Computed values

- N2O4 (P-1): r2SCAN+rVV10 energy above hull 13 meV/atom, cohesive energy 3.72 eV/atom, density 2.06 g/cm³; vs expt.: N2O4 (solid, Im-3): density = 1.979 g/cm³ (78 K)
- monoclinic TlZn(SO₄)Cl (P2₁/c, no. 14): r2SCAN energy above hull 0.0 meV/atom, cohesive energy 3.89 eV/atom, density 4.75 g/cm³, formation energy with spin-orbit coupling -1.465 eV/atom
- cubic perovskite KMnF3 (Pm-3m): r2SCAN+U energy above hull 0.0 meV/atom, density 3.39 g/cm³; vs expt.: density = 3.42 g/cm³ (perovskite)
- tetragonal Sr₂Ca₂As₂O (I4/mmm, no. 139): r2SCAN+rVV10 energy above hull 0.0 meV/atom, cohesive energy 4.48 eV/atom, density 4.12 g/cm³